DFT results

compound, space group, case, functional, remark, formation enthalpy [eV per atom]
tetragonal AlGe2TaO6, "P4/mmm, No. 123", -, SevenNet-l3i5 (machine-learned potential), -, -1.94
WSSe, P-6m2, P-6m2 order with 7% unlike pairs, optB88-vdW, doubtful: it includes the strain energy of another functional's geometry, -0.74
trigonal MgZn4CuO6, "P3m1, No. 156", -, RPBE, doubtful: it includes the strain energy of another functional's geometry, -1.41
trigonal ordered CuTe0.5Se0.5, "P3m1, No. 156", -, DFT (r2SCAN), doubtful: it includes the strain energy of another functional's geometry, -0.10